DFT results

With detailed balance with unit sticking on optB88-vdW//rev-vdW-DF2, we obtain for Mo(CH2CHCHCH2)3 adsorbed on Mo(110) (remark: the same calculation in rev-vdW-DF2 missed its lab check on binding energies; some starts fell apart, so it may be short-lived) a log10 of the desorption rate constant in s⁻¹ at 200 °C of -45.8, a log10 of the desorption rate constant in s⁻¹ at 300 °C of -34.6 and a log10 of the desorption rate constant in s⁻¹ at 400 °C of -26.7.